ScMgGa (No. 194) was studied in DFT-r2SCAN, where its mean Bader basin volume (Sc) equals 13.7 Å³, its mean Bader basin volume (Mg) equals 6.9 Å³ and its mean Bader basin volume (Ga) equals 38.1 Å³.

K3Pr2ErTe6 (No. 12) was studied in r²SCAN+rVV10 (remark: 4f levels left out), where its theoretical least direct gap equals 2.08 eV, its theoretical band gap with spin-orbit coupling equals 1.23 eV and its theoretical least direct gap with spin-orbit coupling equals 1.95 eV.

Within r²SCAN+rVV10, Rb3Cu2Cl7 (No. 68) is found to have a hole mass (along a) of 0.70 m_e and a hole mass (along c) of 0.70 m_e.

PdP3O9 (No. 2) was studied in DFT-r2SCAN, where its magnetisation equals 0.064 T.

Within r²SCAN+U, Ba2Sm2Fe4O11 (No. 65) is found to have a shear modulus of 83.3 GPa, a Young's modulus of 213 GPa, a Poisson ratio of 0.28, a density of 6.74 g/cm³, a hydrostatic bulk modulus of 160 GPa and a universal anisotropy index of 0.23.

Within r²SCAN+rVV10 shifted to the HSE06 gap, HgBeTe2 (No. 122) is found to have a theoretical onset above band gap of 0.08 eV, an onset of direct absorption at 10 per μm of 2.68 eV, a direct absorption at 589 nm of 2.3 per μm and an efficiency of an ideal solar cell 0.5 μm thick by direct absorption of 21.9 %.

Within DFT-r2SCAN, EuAg4In8 (No. 139) is found to have a shear modulus of 19.1 GPa, a Young's modulus of 51.9 GPa, a Poisson ratio of 0.36, a density of 8.44 g/cm³, a hydrostatic bulk modulus of 59.8 GPa and a universal anisotropy index of 0.11.

Sr2PdAl6 (No. 164) was studied in DFT-r2SCAN, where its elastic constant (C11) equals 82.4 GPa, its elastic constant (C12) equals 50.3 GPa, its elastic constant (C13) equals 41.6 GPa, its elastic constant (C33) equals 122 GPa, its elastic constant (C44) equals 39.7 GPa and its elastic constant (C14) equals 10.6 GPa.